DFT results

Formula; System; Method; Remark; Energy of the same dissociation (from the separated reactants to its lowest product found, which may be bonded otherwise than in the equation) [eV]
fluorinated TiO2(anatase)(001), 4.7 nm⁻² terminal F; etch step HCl(g) → Cl (on 1 Ti) + H (on 1 O), with the surface's Ti-F formed (HCl splitting its H-Cl bond, starting over Ti and O), 1.28 nm² cell; rev-vdW-DF2//r²SCAN+rVV10; "not checked against measurements; other bonds change too"; -0.54
fluorinated monoclinic ZrO2(-111), with 18.0 F per nm²; etch step *ZrF4 + HF(g) → *ZrF4-F + H (on 1 O) (HF splitting its H-F bond), at a site with one Zr that starts bonded to O at 1.97, O at 1.99, O at 2.24, F at 2.02, F at 2.07, F at 2.16 and F at 2.36 Å, 1.33 nm² cell; HSE06-D3(BJ)//r²SCAN+rVV10; "not checked against measurements; an adsorbed atom ends beneath the surface; other bonds change too; the surface is metastable, as it has a lower form"; 0.17